Computed values

HSE06 gives TmCa2SbO6 in P2_1/c (remark: 4f moments left out) a net moment of 0.0 μB per atom.
r2SCAN+rVV10 gives silicon monotelluride in Cmc2_1 a net moment of 0.0 μB per atom.
HSE06 predicts that Cu2GeS3 in Cmc21 has a net moment of 0.0 μB per atom.
r2SCAN gives Zn3LuP3 in P6_3/mmc a net moment of 0.0 μB per atom.
r2SCAN gives Sc2AsSe in R-3m a net moment of 0.0 μB per atom.
PBEsol predicts that La4GeSbTe2 in P2/m has a net moment of 0.0 μB per atom.
r2SCAN predicts that L21 GaMnNi2 has a net moment of 1.2 μB per atom. Experimentally, it has a saturation moment per atom of 1.05 μB.
r2SCAN predicts that tetragonal cesium azide has a net moment of 0.0 μB per atom.
r2SCAN predicts that Al4Mo3Si2 in C2 has a net moment of 0.0 μB per atom.
r2SCAN predicts that RhPt2Ge in Fmmm has a net moment of 0.0 μB per atom.
r2SCAN predicts that sodium monophosphide in P2_12_12_1 has a net moment of 0.0 μB per atom.
r2SCAN+rVV10 predicts that ordered Sn0.25Si0.75Te in R3m has a net moment of 0.0 μB per atom.
r2SCAN gives CaCdGe in P-62m a net moment of 0.0 μB per atom.
HSE06+D3 predicts that hafnium dibromide in R3m has a net moment of 0.0 μB per atom.
r2SCAN predicts that BiLuS3 in R3c has a net moment of 0.0 μB per atom.
r2SCAN gives ReNbSi in Ima2 a net moment of 0.0 μB per atom.
r2SCAN predicts that GaZr3C in Pm-3m has a net moment of 0.0 μB per atom.
HSE06+D3 gives N2Se2S2CF3O3 in P2_1/c a net moment of 0.0 μB per atom.
r2SCAN gives CuTl2Br4 in P4/mmm a net moment of 0.0 μB per atom.
r2SCAN predicts that YIr3B2 in P6/mmm has a net moment of 0.0 μB per atom.
PBEsol predicts that ZrTi2Sb in Cmcm has a net moment of 0.0 μB per atom.
r2SCAN gives In2Ti6Si2O(PO4)12 in R-3 a net moment of 0.0 μB per atom.
HSE06+D3 gives SnPb4TeS4 in R3m a net moment of 0.0 μB per atom.
r2SCAN+rVV10 gives LaCuSi in P63/mmc a net moment of 0.0 μB per atom.
HSE06+D3 gives PbGeO3 in R-3 a net moment of 0.0 μB per atom.
r2SCAN predicts that Ta2AlO6 in P2_1/c has a net moment of 0.0 μB per atom.
r2SCAN+rVV10 predicts that SnTiO4 in Cmmm has a net moment of 0.0 μB per atom.
r2SCAN gives Os2ZrSc in Fm-3m a net moment of 0.0 μB per atom.
r2SCAN predicts that GaAg3Mg in P2_1/c has a net moment of 0.0 μB per atom.
r2SCAN gives SrAg3O4 in Pm-3n a net moment of 0.0 μB per atom.
r2SCAN+rVV10 gives Bi4Hf in P4/mcc a net moment of 0.0 μB per atom.
PBEsol predicts that In6Se7 in P2_1/m has a net moment of 0.0 μB per atom.